crystal	space group	system	method	result
ZnAlAsS	R3m	-	r²SCAN	density 3.89 g/cm³; energy above competing phases 3 meV/atom; cohesive energy 3.52 eV/atom
O8 Pt1 S2	#147	-	optB86b-vdW	volume 12.5 Å³ per atom
Ni1 Pt2 V1	#59	(011) surface, no spin	r²SCAN	work function 4.35 eV
GdB3O6	P-1	-	r²SCAN	energy above competing phases 48 meV/atom
In1 Nb3 Zr2	#123	-	r²SCAN	bulk modulus 127 GPa
N5 Ta4	#87	-	r²SCAN	shear modulus 183 GPa; Young's modulus 460 GPa
Mn1 O3 Zn2	#9	-	r²SCAN+U	density 5.25 g/cm³; energy above competing phases 12 meV/atom
Al1 B1 N2	#115	-	HSE	magnetic moment 0.00 μB per atom
Mg3 Mo1 O6	#146	-	AMSET without the carriers' screening of phonons (r²SCAN's bands fitted to HSE06's, with spin-orbit coupling)	share of polar phonons in the pure crystal's scattering of electrons at 900 K 94 %; ratio of the best axis's peak power factor with electrons at 900 K by AMSET to the worst axis's at that doping 2.0; peak power factor with electrons at 900 K by AMSET along the best axis 2.4 μW/(cm K²); conductivity with 10¹⁹ electrons per cm³ at 900 K by AMSET 0.00 S/cm; mobility with 10¹⁹ electrons per cm³ at 900 K by AMSET 0.0 cm²/(V s)
Cu2 Sc1 Zr1	#225	-	r²SCAN	bulk modulus 111 GPa
A15 W₃Si	#223	-	G₀W₀@r²SCAN	lifetime of electrons at 2 eV by G0W0 13.8 fs; inelastic mean free path of electrons at 2 eV by G0W0 5.6 nm; inelastic mean free path of electrons at 5 eV by G0W0 1.2 nm; lifetime of holes at 2 eV by G0W0 17.7 fs; inelastic mean free path of holes at 2 eV by G0W0 5.5 nm
Al1 O3 Sc1	#12	-	r²SCAN	Debye mean of the sound speeds 5.42 km/s; highest sound speed in any direction 10.01 km/s; lowest sound speed in any direction 3.94 km/s; acoustic impedance of a polycrystal 31.7 MRayl; least lattice thermal conductivity at 300 K by Cahill's model 1.48 W/(m K)
BaSr3OTe3	P4/nmm	-	r²SCAN	shear modulus 10 GPa; Young's modulus 27 GPa
K1 Sc2 Te3	#164	-	r²SCAN+rVV10	calculated band gap 0.00 eV
Al4 Be1 S7	#5	temperature: 300	HSE	lattice thermal conductivity in its best direction at 300 K by the Boltzmann equation in HSE06 17.32 W/(m K); mean lattice thermal conductivity with one isotope of each element at 300 K by the Boltzmann equation in HSE06 16.25 W/(m K); share of the heat-carrying phonons' scattering that is by four-phonon collisions at 300 K by the Boltzmann equation in HSE06 7.0 %; free path beyond which half of the heat is carried at 300 K by the Boltzmann equation in HSE06 139.8 nm; lattice thermal conductivity along a at 300 K by the Boltzmann equation in HSE06 16.92 W/(m K); lattice thermal conductivity along b at 300 K by the Boltzmann equation in HSE06 14.56 W/(m K)
Sb2 Se1	#164	-	r²SCAN+rVV10	formation energy -0.14 eV per atom